1. WMoS3Te (P3m1), -1.5% biaxial strain in the (0001) plane: PET-OMat-S+D3(BJ) (machine-learned potential) mean atomic volume 18.6 Å3/atom
2. Sc3In2AlN6 (C2/m), +3% biaxial strain in the (001) plane: DFT-PBE (remark: doubtful) conduction-band effective mass 0.65 m₀